Computed values

MgNiAl (#62) | r2SCAN | bare Drude plasma energy: 5.75 eV | minimum unscreened ħω_p over polarizations: 5.16 eV | first (lowest) plasmon energy: 15.55 eV | Q_LSP (−ε′/ε″) at 633 nm: 0.56 | opaque-surface solar absorptance α_sol: 30 % | luminous transmittance of a 10 nm thick film: 28 %